DSH gives HgTe4Zn3 (space group Pmn21) a calculated largest gap near EF of 1.878 eV and a calculated HOMO-LUMO gap of 1.878 eV.
TM gives a neutral missing indium atom in Al3InP4 (space group P-4m2) (64-site supercell, all Δμ = 0 relative to the elemental phases) (remark: doubtful: it includes the strain energy of another functional's geometry) an energy of formation of 4.0 eV.
GGA-PBEsol gives Fe3SiY2 (space group P63/mmc) a formation energy from the elements of -0.4 eV per atom.
PET-OMat-S+D3(BJ) (machine-learned potential) predicts that a selenium atom occupying a sulfur lattice site (next to 4 Ag and 2 Y) in AgCaS3Y (space group C2/m) (substitution level 1/18) (remark: doubtful: this method may have relaxed the cell to another structure than the given one) has a substitution energy of 0.4 eV.
HSE06 predicts that the CdS4Zn3(010) surface (space group Cm) (3.9 Å thick) has a nearest-neighbor distance averaged over all atoms of 2.285 Å, a vertical distance between the film's topmost and bottommost nuclei of 2.682 Å and a closest atom–atom distance of 2.257 Å.
r²SCAN predicts that Ba2Sr4Te5S (space group P-1) has a bulk modulus B of 35 GPa.
r2SCAN+SOC predicts that the Pd3Pt4(100) surface (space group Immm) (6.9 Å thick) has an electronic DOS in a window of about ±0.2 eV centered on the Fermi energy of 1.553 states/eV per atom.
r²SCAN predicts that Ca5Au4In (space group P4/mmm) has an a of 3.613 Å and a c-axis lattice parameter of 18.70 Å.
SCAN+rVV10 gives FNbO7SbTa (space group Amm2) an average electron effective mass of 0.34 m_0.
r²SCAN gives a neutral missing palladium atom in Mg3Pd (space group P63cm) (periodic cell with 24 atoms) an electronic DOS in a window of about ±0.4 eV centered on the Fermi energy of 0.403 states/eV per atom.
HSEsol predicts that a 2D sheet of PbSeTeZn (space group P3m1) (number of layers: 1) has a calculated energy gap of 1.9 eV.
HSE06 gives a neutral missing beryllium atom (site 2 of 2) in BeSe2Zn (space group Cm) (periodic cell with 32 atoms) (remark: doubtful: the moment doesn't fit the electron count, so bands are partly filled on this k-mesh) a calculated largest gap near EF of 3.046 eV, a calculated HOMO-LUMO gap of 0.000 eV, a net magnetic moment of the simulation cell (spin only) of 1.75 μB and a maximum spin magnetic moment on a single atom of 0.333 μB.
GGA-PBEsol predicts that a neutral antimony interstitial in Gd5Sb3 (space group P63/mcm) (32-atom host supercell, Gd-rich regime) has an energy of formation of 1.1 eV.
RS-DDH+SOC gives Cu2HgS4Si (space group Pmn21) a calculated largest gap near EF of 1.577 eV and a calculated HOMO-LUMO gap of 1.577 eV.
HSE06 gives a neutral sulfur-on-manganese antisite defect (6-fold site) in Mn3S8Y3 (space group R-3m) (periodic cell with 28 atoms) (remark: not the ground state) an electronic DOS in a window of about ±0.4 eV centered on the Fermi energy of 0.056 states/eV per atom, a spin polarization ratio near the Fermi energy of 85.90 %, a net magnetic moment of the simulation cell (spin only) of 25 μB and a maximum spin magnetic moment on a single atom of 4.515 μB.
GGA-PBEsol gives the (100) surface of CsCuS (space group Cmcm) (7.9 Å film) an E_vac − E_CBM of 2.4 eV.